Calculated properties

Al3 Ni2 Ti1 (P4/mmm, No. 123) by HISS → DOS near EF (about ±0.4 eV) 0.340 states/eV per atom
Ge1 Mg1 Rb2 Te4 (I-42m, No. 121), ε_biax = -1.6% in the (100) plane by DFT-r2SCAN (remark: without LO-TO splitting) → highest phonon wavenumber at q = 0 (without LO–TO splitting) 272 1/cm
ordered Hf0.5Zr0.5GeO4 (I-4m2, No. 119), ε_biax = +1.6% in the (100) plane by DD-r2SCANH → calculated VBM–CBM gap 7.17 eV
Br4 Cl2 Cs1 Li1 Sn1 (C2, No. 5), ε_biax = -1% in the (001) plane by DD-RSH-CAM → calculated VBM–CBM gap 5.33 eV
Al5 Sn1 (Cmmm, No. 65) by DFT (LDA) → E_form 0.10 eV/atom
In1 Ni1 Sb1 (F-43m, No. 216) by DFT-r2SCAN → EPC constant λ 0.239, 300 K electron mean free path 13.29 nm
Na2 Nb1 O4 Tl1 (I-42m, No. 121), ε_biax = -1% in the (001) plane by DFT-PBEsol → ε∞ (isotropic average) 3.921, static refractive index n(0) averaged over directions 1.980, refractive index difference ne − no -0.043
Fe5 Ge1 (Cmmm, No. 65) by DFT-r2SCAN → mean atomic volume 12.1 Å³ per atom
In1 Pd1 Sb1 (P4/nmm, No. 129) by AM05 → mean atomic volume 22.3 Å³ per atom
As3 Br1 Zn2 (C2/c, No. 15) by DFT-r2SCAN → electron effective mass 0.29 mₑ
O4 Sn3 Zn1 (Pmm2, No. 25) by r2SCAN+rVV10 → mean atomic volume 16.9 Å³ per atom
As3 B3 Ga1 Sb1 (Cm, No. 8) by DFT-HSE06 → DOS near EF (about ±0.2 eV) 0.027 states/eV per atom
ordered Mg0.5Cd0.5GeP2 (I-4, No. 82) by DFT-PBEsol → hole effective mass mh* harmonically averaged over directions 0.247 mₑ, isotropic shear modulus μ (Hill approximation) 33.44 GPa, E_VRH 86.72 GPa, C11 106.4 GPa, C12 54.68 GPa
Ru3ZnAl4 (Pmmm) by PET-MAD-S 1.6 (machine-learned potential) → isotropic shear modulus μ (Hill approximation) 101.7 GPa, E_VRH 255.3 GPa, νH 0.256, polycrystalline longitudinal sound velocity 6.498 km s⁻¹, speed of sound (shear waves, polycrystal) 3.723 km s⁻¹, ΘD (elastic) 517.4 K
Fr2CsI3Cl6 (C2/m) by r2SCAN+D4 → E_form -1.43 eV/atom
O8 Si1 Sn6 (F-43m, No. 216) by MS1 → strong optical absorption onset E_onset at 10 μm⁻¹ 2.996 eV, optical reflectance for 589 nm light 21.25 %, n at 589 nm 2.709, optical constant k at λ = 589 nm 0.070, n at 193 nm 1.461, optical constant k at λ = 193 nm 1.334